Computed values

gaseous Mo(MeCp)2, name: bis(methylcyclopentadienyl)molybdenum by binary-encounter-Bethe (BEB) theory on G0W0 levels//ωB97X-D3(BJ) (remark: not checked against measurements) → peak total electron-impact ionization cross section 38.6 Å², electron energy at the peak of the ionization cross section 68 eV